Calculated properties

- 4H-SiC (P63mc), As on Si's site next to a vacancy of Si, 4H polytype, charge -2, spin 1/2, on the quasi-cubic site of Si and the quasi-cubic site of Si, about C1 symmetry, nucleus: C with 4 Si at 1.88 to 1.90 Å, 2.91 Å from the atom with the most spin: r2SCAN on HSE06 geometries (remark: in a test radical the isotropic part was over 25% off the all-electron value) ¹³C Fermi contact term a 19.4 MHz, axial component b of the carbon-13 hyperfine tensor (A∥ = a + 2b) 5.83 MHz
- diamond (carbon), substitutional oxygen complexed with the vacancy, charge 0, spin 1, about C3v symmetry, nucleus: C with 4 C at 1.49 to 1.55 Å, 1.49 Å from the atom with the most spin, mean of 3 alike: DFT-HSE06 ¹³C Fermi contact term a -10.0 MHz, axial component b of the carbon-13 hyperfine tensor (A∥ = a + 2b) 0.63 MHz, Voronoi atomic spin population ρ -0.007 electrons, s-projected spin magnetization within the atom's PAW sphere -0.003 electrons, p-projected spin magnetization within the atom's PAW sphere -0.013 electrons